Computed values

When Sn substituting for Ru in cubic ruthenium monoaluminide (Pm-3m, no. 221) is calculated with r2SCAN meta-GGA, the net Bader charge of tin is -0.49 e, the Sn site moment, m(Sn) is 0.0 μB, the V_rel is 8.4 Å³, the shortest Sn-Al interatomic distance is 2.78 Å and the shortest Sn-Ru interatomic distance is 2.89 Å.
When one Sn atom on a free-standing 1H-MoS2 monolayer with an S tetravacancy, two adjacent sites vacant in both the top and bottom faces (at its landing site) is calculated with r²SCAN+rVV10, the Q_B(Sn) is 0.53 e, the Hirshfeld-partitioned spin magnetization on Sn is 0.00 μB, the total magnetic moment is 0 μB and the nearest-neighbour Sn–Mo distance is 2.90 Å.
When a Sn atom (in F3Sn; bonded to 3 F, and to 2 O of the surface) of reacted SnF4 (split into F3HOSn (with OH from the slab, on O) and F (on Al)) on hydroxylated (0001) surface of α-Al2O3 with a bridging OH density of 15.3 nm⁻² (adsorbed at a surface density of 0.73 × 10¹⁴ per cm²) is calculated with r²SCAN on r²SCAN+rVV10 geometries (remark: other products may be lower; less sure, as electrons probably drifted into a level that the hole pulls down), the Bader charge of Sn with the core hole (hole charge included) is 2.94 e and the Bader electrons gained by the adsorbate upon core-hole creation (overestimates the charge transfer) is 0.44.
When F substituting for N complexed with Sn substituting for Ga in alpha-gallium mononitride (charge +1, atom: Sn with 3 N at 2.12 Å and 1 F at 2.75 Å, part of the defect) is calculated with r2SCAN meta-GGA, the ground-state partial charge on tin from Bader analysis is 1.18 e.
When C substituting for O in rutile tin(IV) oxide (charge +4, atom: Sn with 5 O at 1.99 to 2.36 Å and 1 C at 2.35 Å, 2.1 Å from the defect) is calculated with r2SCAN meta-GGA (remark: metastable, as the same atoms form a lower defect; a lower, rearranged state exists), the ground-state partial charge on tin from Bader analysis is 2.37 e and the change in Sn Bader charge relative to the perfect crystal is -0.21 e.
We ran r²SCAN on r²SCAN+rVV10 geometries on a Sn atom (in C9H27N3Sn; bonded to 3 N and C, and to O of the surface) of reacted Sn(iPr)(NMe2)3 (turned into C9H27N3Sn (with H2 from the slab, on O)) on low-cristobalite SiO2 (101) facet terminated by single silanols at 4.9/nm² (adsorbed at a surface density of 0.61 × 10¹⁴ per cm²) (remark: other products may be lower) and found that its initial-state Bader charge of Sn (no core hole) is 2.02 e, its Bader charge of Sn with the core hole (hole charge included) is 2.19 e and its Bader electrons gained by the adsorbate upon core-hole creation (overestimates the charge transfer) is 0.14.
When Al substituting for Hf complexed with Sn substituting for Hf in m-hafnium(IV) oxide (charge -3, atom: Sn with 7 O at 2.17 to 2.71 Å, part of the defect) is calculated with r2SCAN meta-GGA, the ground-state partial charge on tin from Bader analysis is 1.50 e.
We ran r2SCAN meta-GGA on Sn on Al's site in TiAl3 (I4/mmm) (the lowest of the inequivalent sites) and found that its net Bader charge of tin is -1.54 e, its Sn site moment, m(Sn) is 0.0 μB, its V_rel is 6.5 Å³, its shortest Sn-Al interatomic distance is 2.78 Å and its shortest Sn-Ti interatomic distance is 2.88 Å.